Computed values

Compound & System & Theory & Remark & Isotropic component of the ⁹¹Zr hyperfine tensor [MHz] \\
\hline
baddeleyite (zirconium dioxide) & Zr interstitial, charge -1, spin 1/2, about C1 symmetry, nucleus: Zr with 7 O at 2.10 to 2.36 Å and 1 Zr at 2.63 Å, 5.11 Å from the atom with the most spin & DD-PBE0 on HSE06 geometries & hardly checked against measurements for such a metal; much of the isotropic part may be the PAW potential's error; the isotropic part is numerically unsure by about 3 MHz; the orbital term is left out, and may be large; the isotropic part lacks core polarization & 29.4 \\